DFT-HSE06 predicts that a substitutional W impurity at the Hf site next to a substitutional C impurity at the O site (WHf–CO) in baddeleyite-type hafnium oxide (charge +1, spin 1/2, on the O site with 4 Hf at a mean 2.20 Å, about C1 symmetry, nucleus: W with 6 O at 1.89 to 2.25 Å and 1 C at 1.91 Å, part of the defect, 1.91 Å from the atom with the most spin) (remark: transition-metal guests' couplings missed their lab check; this charge is never the stable one; the PAW potential made test molecules' isotropic parts too large; the isotropic part lacks core polarization; in a test radical the isotropic part was over 25% off the all-electron value) has a ¹⁸³W Fermi contact coupling a_iso of -21.2 MHz.